Within PBEsol+U, a N atom occupying an O lattice site (site 2 of 2) in InCu2ScO4 [P-3m1, No. 164] (25% N) is found to have a calculated E_LUMO − E_HOMO of 0.000 eV.
Within r²SCAN+D3(BJ), ZrHf3S5Se3 [Pm, No. 6] is found to have a cell parameter a of 8.707 angstrom, a b-axis lattice constant of 3.678 angstrom, a cell parameter along the c axis of 8.809 angstrom, a density of 6.037 g/cm^3, a ⟨d_NN⟩ of 2.568 angstrom and a β (conventional cell) of 93.22 °.
The (100) face of Hf4CN2 [I4/mmm, No. 139] (6.7 Å film) was studied in DFT-r2SCAN, where its work function φ equals 2.82 eV.
The (110) face of cubic InN (7.1 Å film) was studied in DFT-PBEsol, where its electron affinity equals 4.69 eV. As measured, InN (P63mc) has an electron affinity of 5.8 eV.
The (110) face of orthorhombic tridymite (SiO2) [C222_1, No. 20] (13.1 Å film) was studied in DFT-PBE, where its IP equals 6.56 eV. As measured, SiO2 (amorphous) has an ionisation energy of 9.4 eV.
The (0001) surface of 4H-Ag [P63/mmc] (7.0 Å film) was studied in PET-OMat-S (machine-learned potential), where its surface formation energy equals 0.72 J/m^2. As measured, Ag (Fm-3m) has a mean surface energy of 1.14 J/m².
Within SevenNet-l3i5 (machine-learned potential), TiHfSi4 [Amm2, No. 38] is found to have a K_0 of 149 GPa.
Within DFT-PBEsol, Ca2OsH6 [Fm-3m] is found to have a low-frequency dielectric constant of 11.3.
Within DFT-r2SCAN, KCsH2F4 [I422, No. 97] is found to have an average electron effective mass of 0.54 m₀.
Within optB88-vdW, Pt4Se7Te [Cm] (remark: doubtful: it includes the strain energy of another functional's geometry) is found to have a formation energy from the elements of -0.31 eV per atom.
A neutral Ga vacancy in a sheet of GaTe (36-atom cell) was studied in RPBE (remark: doubtful), where its work function φ equals 5.04 eV.
The (11-20) surface of NbSiC2 [P63mc] (4.8 Å film) was studied in DFT-PBEsol, where its surface formation energy equals 1.85 J/m^2.
Within RPBE, the (110) face of Al3TaTi2 [Pmmm, No. 47] (9.2 Å film) is found to have a work function φ of 4.09 eV.
A neutral Ti vacancy (site 2 of 2) in HfTiN2 [P2/m] (24-atom cell, from the pure elements) was studied in DFT-PBE, where its formation energy E_f equals 2.26 eV.
Within DFT-PBE, Pb2Ge2TeSe3 [Cm, No. 8] is found to have a formation energy from the elements of -0.34 eV per atom.
Within rev-vdW-DF2, W2Te3Se [P3m1] is found to have a calculated energy gap of 0.68 eV.
Ge-IV was studied in DFT-r2SCAN, where its cell parameter a equals 6.964 angstrom. Measurements on it find a = 6.932 Å (BC8, 298 K, metastable, recovered from high pressure, powder X-ray diffraction).
An Al atom occupying a Si lattice site (site 3 of 3) in Sn2Si5Ge7 [Cm, No. 8] (1 in 10) was studied in DFT (LDA) (remark: doubtful: it includes the strain energy of another functional's geometry), where its energy of substitution equals 0.12 eV.
Ga substituting for Ge in ThGeSe [I4/mmm] (1 in 10) was studied in DFT-PBEsol (remark: doubtful), where its D(E) averaged from about 0.4 eV below to about 0.4 eV above E_F equals 0.297 states/eV per atom.
A N atom occupying an O lattice site (next to 1 Mg and 3 Zn) in Zn3MgO4 [Pmm2, No. 25] (1 in 16) was studied in DFT-PBE, where its cell parameter a equals 3.293 angstrom, its b-axis lattice constant equals 6.552 angstrom, its cell parameter along the c axis equals 4.582 angstrom, its avg. dopant–NN distance (4 neighbors) equals 1.995 angstrom and its lattice volume change on a per-atom basis equals 0.267 %.
Within DFT-PBEsol, a neutral Ga vacancy (site 3 of 5) in Ga5InP2As4 [Pm, No. 6] (24-atom cell, from the pure elements) (remark: doubtful) is found to have a formation energy E_f of 3.24 eV.
Within MACE-MPA-0 (machine-learned potential), the (001) face of CrB-type NiB (8.9 Å film) is found to have a surface formation energy of 2.83 J/m^2.
In4GaAs3Sb2 [Cm] was studied in DFT-PBE, where its density equals 5.343 g/cm^3, its ⟨d_NN⟩ equals 2.664 angstrom, its cell parameter a equals 14.75 angstrom, its b-axis lattice constant equals 4.442 angstrom, its cell parameter along the c axis equals 10.89 angstrom and its β (conventional cell) equals 119.7 °.
The (110) face of rock-salt SrSe (19.7 Å film) was studied in DFT (LDA), where its IP equals 4.35 eV.
A Sb atom occupying a Se lattice site in Mg6S5Se [P3m1, No. 156] (1 in 4) was studied in DFT-PBE (remark: doubtful: the moment doesn't fit the electron count, so bands are partly filled on this k-mesh), where its net spin magnetic moment per cell equals 0.776 Bohr magnetons and its maximum site-projected spin moment equals 0.435 Bohr magnetons.
TlCsIBr2 [P4/mmm, No. 123] was studied in DFT (LDA), where its atomic volume equals 38.9 A^3/atom.
A neutral Se vacancy (site 2 of 2) in GaIn3Se2S2 [P3m1, No. 156] (32-atom cell, from the pure elements) was studied in r²SCAN+D3(BJ) (remark: doubtful: it includes the strain energy of another functional's geometry), where its formation energy E_f equals 2.34 eV.
Within DFT-PBE, the (111) face of vacancy-ordered double perovskite SnRb2Br6 [Fm-3m, No. 225] (19.1 Å film) is found to have a ⟨d_NN⟩ of 2.902 angstrom, a distance between the top and bottom atomic planes of the slab of 15.79 angstrom and a shortest interatomic distance of 2.637 angstrom.
Within DFT-PBE, InTaSe2 [P-6m2, No. 187] is found to have a calculated energy gap of 0.00 eV.
Within DFT-r2SCAN, a neutral As-on-Ga antisite (site 5 of 7) in Ga7PAs4Sb2 [Cm, No. 8] (42-atom cell) (remark: doubtful) is found to have a net spin magnetic moment per cell of 0.222 Bohr magnetons and a maximum site-projected spin moment of 0.030 Bohr magnetons.
Within DFT-PBE, a neutral In vacancy in InScCS [P3m1, No. 156] (36-atom cell) is found to have a net spin magnetic moment per cell of 0.940 Bohr magnetons and a maximum site-projected spin moment of 0.060 Bohr magnetons.
Within r²SCAN+D3(BJ)-ATM, ZnMg3Si4O12 [C2, No. 5] is found to have a formation energy from the elements of -2.88 eV per atom.